TiRhCoPb (#216); r²SCAN (remark: not the ground state); stiffness matrix element C12 144.7 GPa; stiffness matrix element C44 74.45 GPa; largest single-site spin moment (m_max) 1.682 μB; νH 0.361; vL (polycrystal) 4.569 km/s; aggregate shear-wave velocity VS 2.131 km/s
Fe13CoIr2 (#123); r²SCAN; net spin moment 2.44 Bohr magnetons per atom
Mg2WMoN4 (#187); r²SCAN; directionally averaged hole effective mass (harmonic mean) 0.395 m_e
Sn3As2Se6 (P-31m), on the lattice of Sn3Sb2Se6; r²SCAN; mean nearest-neighbour distance 2.855 Å; mean As-site bond distance (CN = 6) 2.784 Å
CrCo2 (Cmcm), +2% biaxial strain in the (001) plane; r2SCAN-L; average DOS within approximately ±0.2 eV of the Fermi level 1.170 states/eV per atom
Zr5Cr (#65); r²SCAN; net spin moment 0.30 Bohr magnetons per atom
Na2InGaSe4 (#82); r²SCAN; lowest optical phonon frequency at Γ (imaginary shown as negative) 53.88 cm⁻¹
ZnPbTi4N2 (P-6m2); HSE; calculated energy gap 0.00 eV
Pd3Cd (#221); GGA-PBEsol; νH 0.381; vL (polycrystal) 4.428 km/s; aggregate shear-wave velocity VS 1.944 km/s; elastic Debye temperature θD 262.1 K
TiCo6Ge6 (#191), -3% strain along the [11-20] axis, no transverse cell relaxation; GGA-PBEsol; energy difference ΔE with respect to the unstrained lattice 12.61 meV/atom; σ (uniaxial, tension positive) -10.98 GPa
La6SiC2I6 (#12); r2SCAN+D3(BJ) (remark: doubtful); directionally averaged hole effective mass (harmonic mean) 2.233 m_e
ScOI (#59); G0W0+BSE; n at 589 nm including e–h interaction 2.104
YBiO2Se (#63), -1.2% (100) biaxial strain; M06-SX; calculated Eg^dir 3.191 eV
SrPbSnO4 (#63); HSE; ΔEf -1.85 eV atom⁻¹
Al4AsSb3 (#25); r²SCAN; cell volume per atom 27.8 A^3/atom
SrCaMgAl7 (#115), under 8 GPa pressure; r²SCAN; average DOS within approximately ±0.4 eV of the Fermi level 0.216 states/eV per atom
Sn4Se5S3 (#6); PET-MAD-S 1.6+D3(BJ) (machine-learned potential) (remark: without LO-TO splitting); top zone-centre optical mode 324 cm⁻¹
NbF5 (P4/n), at 1.5 GPa; r2SCAN+D3(BJ); calculated Eg^dir 5.455 eV
NbSeBr2 (C2); MACE-MPA-0+D3(BJ) (machine-learned potential) (remark: doubtful: it relaxed to a cell whose proportions differ from the given one's by over 8%); ΔEf -0.91 eV atom⁻¹
Pt (R-3m); HSE; average DOS within approximately ±0.2 eV of the Fermi level 1.126 states/eV per atom; mean Fermi velocity ⟨vF⟩ 5.728 10⁵ m/s
SnSe (#87), +0.8% (001) biaxial strain; HSE; length of lattice vector a 11.96 Å; cell length c 3.917 Å; D_calc 4.689 g cm⁻³; mean nearest-neighbour distance 2.703 Å; shortest Se–neighbor distance in the first coordination shell 2.703 Å; maximum first-shell Se–neighbour separation r_max 3.295 Å [measured: unstrained SnSe (Pnma): density 6.18 g/cm³ (theoretical (fully dense) density)]
C4H4N8 (#14); HSE06+D3(BJ); calculated energy gap 3.35 eV
AuAlSe2 (#166); DFT-LDA; calculated Eg^dir 1.530 eV
Si6CSn4Ge (#1), -1.5% (010) biaxial strain; HSE; calculated energy gap 0.33 eV
HgSb2SeSCl2 (Cm), +2% biaxial strain in the (100) plane; GW (G₀W₀@HSE06); calculated energy gap 2.40 eV
CaZn2S3 (C2/m); PET-OMat-S (machine-learned potential); lowest optical phonon frequency at Γ (imaginary shown as negative) -71.53 cm⁻¹
LaY4AlO9 (#8); HSE; calculated energy gap 5.22 eV
Cd5S4Se (R3m), -1% biaxial strain in the (0001) plane; DFT-LDA; calculated Eg^dir 0.410 eV
In4SeS (#38), ε_biax = +1.5% in the (001) plane, all other strains zero; GGA-PBEsol; average DOS within approximately ±0.2 eV of the Fermi level 0.253 states/eV per atom; energy difference ΔE with respect to the unstrained lattice 2.460 meV/atom; average in-plane normal stress (+ tensile, − compressive) 1.097 GPa
InGa4P4Sb (#8); r²SCAN; mean P-site bond distance (CN = 4) 2.425 Å
W2ReS4Se2 (Cm); BEEF-vdW (remark: doubtful: it includes the strain energy of another functional's geometry); ΔEf -0.53 eV atom⁻¹
Li7NbO6 (R3), +2% biaxial strain in the (11-20) plane; DFT-LDA; cell volume per atom 9.2 A^3/atom